DFT results

[one-shot HSE06 on r2SCAN+rVV10 orbitals and geometries] a free-standing (101) film of 8 cation layers cut from polar orthorhombic (Pca21) ZrO2, polar axis c, with 5 H2O taken up on each face per 37 Å² cell (remark: not checked against measurements; it may have no barrier to the lower form; some molecules are loosely bound and turn easily; sensitive to the arrangement of H; only metastable; the k-mesh can miss a band edge): electron affinity from the bulk CBM at the positive polar surface = -0.25 eV, EA (bulk band edge, negative polar face) = 3.33 eV
[one-shot HSE06 on r2SCAN+rVV10 orbitals and geometries] Pca2_1 HfO2 (111) slab in vacuum (5 cation layers), polar axis: c, adsorbed HF: 1 per face, cell area: 45 Å² (remark: not checked against measurements; sensitive to the arrangement of H; the k-mesh can miss a band edge): electron affinity from the bulk CBM at the positive polar surface = 1.17 eV, EA (bulk band edge, negative polar face) = 3.36 eV
[one-shot HSE06 on r2SCAN+rVV10 orbitals and geometries] a free-standing (001) film of 6 cation layers cut from monoclinic (P21/c) Hf0.5Zr0.5O2, Hf and Zr in alternate planes, with 1 × (O replaced by 2 F) on each face per 27 Å² cell (remark: not checked against measurements; the k-mesh can miss a band edge): electron affinity χ referenced to the bulk CBM on the side with the higher vacuum level = 2.95 eV, Eea relative to the bulk conduction-band edge (face with the lower vacuum energy) = 2.87 eV
[one-shot HSE06 on r2SCAN+rVV10 orbitals and geometries] a free-standing (100) film of 6 cation layers cut from brookite (Pbca) TiO2, indexed on a 9.2 × 5.4 × 5.1 Å cell, with 1 HCl taken up on each face per 28 Å² cell (remark: not checked against measurements; sensitive to the arrangement of H; one-shot gaps come out too wide in this compound; the k-mesh can miss a band edge): Eea averaged over the two sides = 4.95 eV, computed bandgap (counting any surface states) = 4.20 eV